Simulation summary

Calculations on a neutral Ca_i center in Ca2AlO4 in I4/mmm (simulation box of 35 atoms) with r²SCAN yield a max. displacement of host atoms of 0.519 Å. With LDA, we obtain for a neutral V_Ag center in Rb2AgBr3 in Pnma (simulation box of 48 atoms) (remark: doubtful: the moment doesn't fit the electron count, so bands are partly filled on this k-mesh) a net magnetic moment of the simulation cell (spin only) of 0.649 Bohr magnetons and a largest single-site spin moment (m_max) of 0.064 Bohr magnetons.